compound; symmetry; theory; remark; excess of the smallest direct bandgap over the fundamental bandgap at the DD-r2SCANH level [eV]
monoclinic SrCrO4; -; DD-r²SCANH with spin-orbit coupling; -; 0.03
pseudobrookite-type MgTi2O5; -; DD-r²SCANH; -; 0.05
RbLiZnTe2; I-4m2, No. 119; DD-r²SCANH with spin-orbit coupling; -; 0.00
Y2ZrO5; Cmcm, No. 63; DD-r²SCANH with spin-orbit coupling; -; 0.09
KNa2AsO4; I-42m, No. 121; DD-r²SCANH with spin-orbit coupling; -; 0.27
PbAs2O6; P-31m, No. 162; DD-r²SCANH with spin-orbit coupling; -; 0.37
AuInSe2; I-42m, No. 121; DD-r²SCANH with spin-orbit coupling; -; 0.34
paraelectric PbBi2Nb2O9; -; DD-r²SCANH with spin-orbit coupling; -; 1.18
TmCuTe2; R-3m, No. 166; DD-r²SCANH; 4f levels left out; 0.84
dolomite CaMg(CO3)2; -; DD-r²SCANH; -; 0.53
RbCaSb; P4/nmm, No. 129; DD-r²SCANH with spin-orbit coupling; -; 0.05
jeppeite (K2Ti6O13); -; DD-r²SCANH; -; 0.07
Mg6SeS5; C2/m, No. 12; DD-r²SCANH with spin-orbit coupling; -; 0.15
spinel Sn3N4; -; DD-r²SCANH with spin-orbit coupling; -; 0.00
BaBi2O4; C2/m; DD-r²SCANH with spin-orbit coupling; -; 0.11
In3GaO6; R-3, No. 148; DD-r²SCANH with spin-orbit coupling; -; 0.08
wolframite InNbO4; -; DD-r²SCANH with spin-orbit coupling; -; 0.15
NaAg3O2; Ibam, No. 72; DD-r²SCANH with spin-orbit coupling; -; 0.00
NaTbSe2; R-3m, No. 166; DD-r²SCANH; 4f levels left out; 0.99
SbSiTe3; R-3, No. 148; DD-r²SCANH with spin-orbit coupling; -; 0.00
Ba3Ge2P4; P21/c; DD-r²SCANH with spin-orbit coupling; -; 0.10
monoclinic Y2O3; C2/m, No. 12; DD-r²SCANH with spin-orbit coupling; -; 0.21
CaRh2O4; Pnma; DD-r²SCANH with spin-orbit coupling; -; 0.02
K2Sn2O3; I213, No. 199; DD-r²SCANH with spin-orbit coupling; -; 0.02
Cs3SCl; Pnma, No. 62; DD-r²SCANH with spin-orbit coupling; -; 0.00
Zn2Sn2AsP3; C2; DD-r²SCANH with spin-orbit coupling; -; 0.00
NiAs-type MgSe; P63/mmc, No. 194; DD-r²SCANH with spin-orbit coupling; -; 0.17
Tl3P11; Pbcn; DD-r²SCANH with spin-orbit coupling; -; 0.18
LaBiO3; R3c, No. 161; DD-r²SCANH with spin-orbit coupling; -; 0.07
Ag2SiO3; P212121, No. 19; DD-r²SCANH with spin-orbit coupling; -; 0.00
Ba5CrN5; C2/m, No. 12; DD-r²SCANH with spin-orbit coupling; -; 0.16
ScAlCO; P63mc, No. 186; DD-r²SCANH; -; 1.26